Simulation summary

formula; symmetry; system; method; remark; result
the reaction CHCHCC* → C2H2* + C2* on Al/Ir-terminated IrAl(110); -; -; RPBE//rev-vdW-DF2; not checked against measurements; reaction energy for separately adsorbed reactants and products -0.06 eV
bare Au(111); -; ordered monolayer of the thiol C8H18S (R-SH → RS* + ½ H2, R = octyl), 4.58 molecules per nm², 1 per cell; optB88-vdW on rev-vdW-DF2 geometries; "not checked against measurements; without the metal adatoms that real thiolates bind; without the herringbone reconstruction"; ΔE_rxn per molecule (vs uncoated surface + gas, negative if favourable) -1.40 eV
monoclinic HfO2; P21/c; interstitial B, charge -2, spin 1/2, about C1 symmetry, nucleus: B with 1 O at 1.48 Å and 5 Hf at 2.26 to 2.83 Å, part of the defect and with the most spin; DD-PBE0 on HSE06 geometries; this charge is never the stable one; "isotropic component of the boron-11 hyperfine interaction 22.4 MHz; axial part b of the boron-11 hyperfine tensor (where A∥ = a + 2b) 27.3 MHz; ¹¹B nuclear quadrupole coupling eQV_zz/h -2.37 MHz; site spin magnetisation (Voronoi-cell integration) 0.441 electrons"
zinc-blende GaAs; F-43m; Co on Ga's site, charge -1, 3 unpaired electrons, no free-carrier scattering, 1e20 defects/cm³; r2SCAN + T-matrix and Boltzmann transport; "this method missed its lab check on dopants that give free carriers; leaves out scattering by the defect's spin or reorientation; the change in the bonds probably reaches beyond the atoms calculated"; lattice thermal conductivity at 300 K with defect scattering from the mass difference only 42.0 W m-1 K-1
a-SiO2 slab with a surface OH concentration of 4.1 per nm²; -; reaction O-H* + SiH3Me → O-SiH2Me* + H2 (first ligand exchange), lateral cell size 1.45 nm²; HSE06-D3(BJ)//r2SCAN+rVV10; one patch of a glass that a learned potential made; "theoretical pre-reaction bandgap of the thin slab with surface states included 7.32 eV; vacuum-referenced highest occupied level of the unreacted slab -9.09 eV; lowest unoccupied orbital energy of the unreacted slab on the vacuum scale -1.78 eV; theoretical band gap Eg of the thin slab with surface states at the transition-state geometry 5.30 eV; theoretical electronic gap of the thin slab model with its surface states following the reaction and release of any volatile product 7.08 eV; E_HOMO − E_vac of the slab after the reaction step with any gaseous product removed -8.70 eV"
Gd on the Hf sublattice paired with a missing O atom at the 180° ferroelectric domain wall on (010) in polar orthorhombic (Pca2₁) Hf0.5Zr0.5O2; -; one defect pair of net charge +1 per 53 Å² of wall, located at (0, 0, 0) and (0.25, -0.25, 0.25) of the non-polar parent cell, 3-coordinate oxygen site, cation species alternating plane by plane along c, tetragonal pattern conserved, polar layers in registry; LDA on r2SCAN+rVV10 geometries; "not checked against measurements; uncorrected for its images' field, which can attract the wall"; absolute energy difference between the two domains 0.116 eV
gaseous Mo(CO)3(CNMe); -; name: tricarbonyl(methyl isocyanide)molybdenum; ωB97M-V//ωB97X-D3(BJ); -; first vertical ionization energy 7.21 eV
adsorbed CH2 on bare Ir(111); -; molecular adsorption, coverage 0.98 nm⁻²; vdW-DF2; "the same calculation in r2SCAN+rVV10 missed its lab check; at best metastable, as a reacted form is lower in r2SCAN+rVV10"; energy of adsorption, negative when adsorption is favorable -3.76 eV
aqueous [Bi(NH3)5(H2O)2]³⁺; -; distorted pentagonal bipyramidal, singlet; B3LYP-D4/C-PCM with no outer waters; -; "bond length r(O-H) at the H bearing the most positive charge 0.970 Å; vibrational zero-point energy 621.3 kJ mol⁻¹; number of atoms directly bonded to the bismuth atom 7"
layer of atomic N on the Mo(110) surface; -; 10.7 nitrogen atoms per square nanometer; BEEF-vdW on rescaled rev-vdW-DF2 geometries; the same calculation in rev-vdW-DF2 missed its lab check on pure metals; mean adsorption energy per N atom (N taken from gaseous NH3 minus 3/2 H2, negative if exothermic) -0.37 eV
N2O adsorbed on bare θ-TaN(0001), ending in Ta; -; coverage 1.12 per nm², intact; r2SCAN+rVV10; "the surface is metastable, as it has a lower form; at best metastable, as a reacted form is lower in r2SCAN+rVV10"; "Q_Bader(adsorbate), net -1.99 e; ΔWF on adsorption 0.07 eV"
gaseous IrCp(SMe2); -; name: (cyclopentadienyl)(dimethyl sulfide)iridium; B2GP-PLYP-D3(BJ)//ωB97X-D3(BJ); not checked against measurements; vertical detachment energy of the anion 1.08 eV